First-principles data

zinc-blende InP (space group F-43m) by GW (G₀W₀@PBE) → calculated electronic band gap 1.19 eV [lab value: band gap 1.34 eV (298 K)]
HfNbCN (space group P4/mmm, No. 123), +1.5% biaxial strain parallel to (001), zero out-of-plane strain by DFT-PBEsol → calculated electronic band gap 0.00 eV